r2SCAN meta-GGA predicts that Heusler Fe2TiSn has a 5p-projected electron count per Sn site in the occupied bands of 3.3 and a DOS-weighted average of E − EF over occupied Sn 5p states of -3.78 eV. r2SCAN meta-GGA predicts that La2Co3CuGe4 [P-4m2] has a 5d-projected electron count per La site in the occupied bands of 2.3, a DOS-weighted average of E − EF over occupied La 5d states of -2.69 eV, a 4f-projected electron count per La site in the occupied bands of 0.2, a DOS-weighted average of E − EF over occupied La 4f states of -1.88 eV, a 3d-projected electron count per Co site in the occupied bands of 7.8 and a DOS-weighted average of E − EF over occupied Co 3d states of -2.09 eV. r2SCAN+rVV10 gives CsCl4 [P2_1/c] a 5p-projected electron count per Cs site in the occupied bands of 6.0, a mean energy of the filled cesium 5p states measured from the valence band edge of -6.07 eV, a 3p-projected electron count per Cl site in the occupied bands of 5.2 and a mean energy of the filled chlorine 3p states measured from the valence band edge of -1.81 eV. r2SCAN meta-GGA gives NdPd2Ge2 [I4/mmm] a 5d-projected electron count per Nd site in the occupied bands of 2.1, a DOS-weighted average of E − EF over occupied Nd 5d states of -2.35 eV, a 4d-projected electron count per Pd site in the occupied bands of 9.3, a DOS-weighted average of E − EF over occupied Pd 4d states of -3.44 eV, a 4s-projected electron count per Ge site in the occupied bands of 1.3 and a DOS-weighted average of E − EF over occupied Ge 4s states of -9.13 eV. r2SCAN meta-GGA gives Sm3Mn4Sn4 [Immm] a 5p-projected electron count per Sn site in the occupied bands of 3.3 and a DOS-weighted average of E − EF over occupied Sn 5p states of -2.65 eV. r2SCAN meta-GGA predicts that ordered Zr0.5Ti1.5Se3 [R-3] has a 4d-projected electron count per Zr site in the occupied bands of 2.8, a 3d-projected electron count per Ti site in the occupied bands of 2.8, a DOS-weighted average of E − EF over occupied Ti 3d states of -2.64 eV, a 4p-projected electron count per Se site in the occupied bands of 4.6 and a DOS-weighted average of E − EF over occupied Se 4p states of -3.89 eV. r2SCAN+rVV10 predicts that Li3CeTe3 [R-3] has a 5d-projected electron count per Ce site in the occupied bands of 1.8, a 4f-projected electron count per Ce site in the occupied bands of 1.2, a mean energy of the filled cerium 4f states measured from the valence band edge of -0.15 eV, a 5s-projected electron count per Te site in the occupied bands of 1.7, a mean energy of the filled tellurium 5s states measured from the valence band edge of -10.57 eV and a 5p-projected electron count per Te site in the occupied bands of 4.9. r2SCAN+U predicts that W17O47 [P2/m] has a 5d-projected electron count per W site in the occupied bands of 3.1, a DOS-weighted average of E − EF over occupied W 5d states of -6.41 eV, a 2p-projected electron count per O site in the occupied bands of 4.8 and a DOS-weighted average of E − EF over occupied O 2p states of -5.34 eV. r2SCAN meta-GGA predicts that La4IrSn3 [Pmm2] has a 5s-projected electron count per Sn site in the occupied bands of 1.3, a DOS-weighted average of E − EF over occupied Sn 5s states of -7.37 eV, a 5p-projected electron count per Sn site in the occupied bands of 2.8 and a DOS-weighted average of E − EF over occupied Sn 5p states of -2.11 eV. r2SCAN meta-GGA predicts that La3Ni2 [C2/m] has a 5d-projected electron count per La site in the occupied bands of 2.3, a DOS-weighted average of E − EF over occupied La 5d states of -1.63 eV, a 4f-projected electron count per La site in the occupied bands of 0.2, a DOS-weighted average of E − EF over occupied La 4f states of -1.44 eV, a 3d-projected electron count per Ni site in the occupied bands of 8.8 and a DOS-weighted average of E − EF over occupied Ni 3d states of -1.93 eV. r2SCAN meta-GGA predicts that Cr3FePd12 [P4/mmm] has a 3d-projected electron count per Cr site in the occupied bands of 4.8, a DOS-weighted average of E − EF over occupied Cr 3d states of -1.80 eV, a 3d-projected electron count per Fe site in the occupied bands of 6.3, a DOS-weighted average of E − EF over occupied Fe 3d states of -4.04 eV, a 4d-projected electron count per Pd site in the occupied bands of 9.3 and a DOS-weighted average of E − EF over occupied Pd 4d states of -2.83 eV. r2SCAN+rVV10 gives MgSnTe2 [R-3m] a 5s-projected electron count per Sn site in the occupied bands of 1.9, a DOS-weighted average of E − EF over occupied Sn 5s states of -6.61 eV, a 5p-projected electron count per Sn site in the occupied bands of 1.8, a 5s-projected electron count per Te site in the occupied bands of 1.8, a DOS-weighted average of E − EF over occupied Te 5s states of -11.90 eV and a 5p-projected electron count per Te site in the occupied bands of 4.8. r2SCAN+U gives BaAg2CuF6 [P2_1/c] a 4d-projected electron count per Ag site in the occupied bands of 9.9, a mean energy of the filled silver 4d states measured from the valence band edge of -1.18 eV, a 5p-projected electron count per Ba site in the occupied bands of 5.9, a mean energy of the filled barium 5p states measured from the valence band edge of -11.06 eV, a 3d-projected electron count per Cu site in the occupied bands of 9.1 and a mean energy of the filled copper 3d states measured from the valence band edge of -3.76 eV. r2SCAN+U gives RbV2(PO4)3 [C2] a 4p-projected electron count per Rb site in the occupied bands of 6.0, a mean energy of the filled rubidium 4p states measured from the valence band edge of -8.98 eV, a 3d-projected electron count per V site in the occupied bands of 2.9, a mean energy of the filled vanadium 3d states measured from the valence band edge of -3.79 eV, a 3p-projected electron count per P site in the occupied bands of 1.0 and a mean energy of the filled phosphorus 3p states measured from the valence band edge of -6.13 eV. r2SCAN meta-GGA predicts that benavidesite (Pb4MnSb6S14) has a 6s-projected electron count per Pb site in the occupied bands of 2.0, a mean energy of the filled lead 6s states measured from the valence band edge of -7.34 eV, a 6p-projected electron count per Pb site in the occupied bands of 1.5, a 3d-projected electron count per Mn site in the occupied bands of 5.3, a mean energy of the filled manganese 3d states measured from the valence band edge of -2.73 eV and a 5s-projected electron count per Sb site in the occupied bands of 1.8. r2SCAN+U predicts that MgThNpO6 [P-31c] has a 6d-projected electron count per Th site in the occupied bands of 1.3, a mean energy of the filled thorium 6d states measured from the valence band edge of -2.90 eV, a 5f-projected electron count per Th site in the occupied bands of 0.6, a mean energy of the filled thorium 5f states measured from the valence band edge of -1.80 eV, a 6d-projected electron count per Np site in the occupied bands of 1.7 and a mean energy of the filled neptunium 6d states measured from the valence band edge of -3.39 eV. r2SCAN meta-GGA predicts that Pd4AgSe [P2_1/m] has a 4d-projected electron count per Pd site in the occupied bands of 9.3, a DOS-weighted average of E − EF over occupied Pd 4d states of -2.41 eV, a 4d-projected electron count per Ag site in the occupied bands of 9.9, a DOS-weighted average of E − EF over occupied Ag 4d states of -4.03 eV, a 4p-projected electron count per Se site in the occupied bands of 4.2 and a DOS-weighted average of E − EF over occupied Se 4p states of -4.75 eV. r2SCAN meta-GGA gives IrAsP [P2_1] a 5d-projected electron count per Ir site in the occupied bands of 7.8, a mean energy of the filled iridium 5d states measured from the valence band edge of -3.39 eV, a 4s-projected electron count per As site in the occupied bands of 1.7, a mean energy of the filled arsenic 4s states measured from the valence band edge of -11.18 eV, a 4p-projected electron count per As site in the occupied bands of 3.4 and a mean energy of the filled arsenic 4p states measured from the valence band edge of -3.79 eV. r2SCAN meta-GGA gives PbZnP2O7 [P2_1/c] a 3p-projected electron count per P site in the occupied bands of 1.1, a mean energy of the filled phosphorus 3p states measured from the valence band edge of -5.52 eV, a 2p-projected electron count per O site in the occupied bands of 5.1 and a mean energy of the filled oxygen 2p states measured from the valence band edge of -3.17 eV. r2SCAN meta-GGA gives PtAu2Sn2Ge2 [C2/m] a 5d-projected electron count per Pt site in the occupied bands of 9.0, a DOS-weighted average of E − EF over occupied Pt 5d states of -4.00 eV, a 5d-projected electron count per Au site in the occupied bands of 9.6, a DOS-weighted average of E − EF over occupied Au 5d states of -5.14 eV, a 5s-projected electron count per Sn site in the occupied bands of 1.6 and a DOS-weighted average of E − EF over occupied Sn 5s states of -7.15 eV. r2SCAN meta-GGA predicts that platinum(IV) fluoride [Fdd2] has a 5d-projected electron count per Pt site in the occupied bands of 7.4, a mean energy of the filled platinum 5d states measured from the valence band edge of -3.49 eV, a 2p-projected electron count per F site in the occupied bands of 5.5 and a mean energy of the filled fluorine 2p states measured from the valence band edge of -3.79 eV. r2SCAN meta-GGA predicts that BaZn2Ge2 [I4/mmm] has a 5p-projected electron count per Ba site in the occupied bands of 6.0, a DOS-weighted average of E − EF over occupied Ba 5p states of -13.85 eV, a 3d-projected electron count per Zn site in the occupied bands of 10, a DOS-weighted average of E − EF over occupied Zn 3d states of -7.72 eV, a 4s-projected electron count per Ge site in the occupied bands of 1.6 and a DOS-weighted average of E − EF over occupied Ge 4s states of -8.76 eV. r2SCAN meta-GGA gives Ag3BeF5 [I4/mcm] a 4d-projected electron count per Ag site in the occupied bands of 9.9, a mean energy of the filled silver 4d states measured from the valence band edge of -1.04 eV, a 2p-projected electron count per F site in the occupied bands of 5.7 and a mean energy of the filled fluorine 2p states measured from the valence band edge of -4.19 eV. r2SCAN+rVV10 gives Ba2GaSbN [P2_1/m] a 5s-projected electron count per Sb site in the occupied bands of 1.6, a DOS-weighted average of E − EF over occupied Sb 5s states of -9.57 eV, a 5p-projected electron count per Sb site in the occupied bands of 4.0, a DOS-weighted average of E − EF over occupied Sb 5p states of -2.64 eV, a 2p-projected electron count per N site in the occupied bands of 4.5 and a DOS-weighted average of E − EF over occupied N 2p states of -2.57 eV.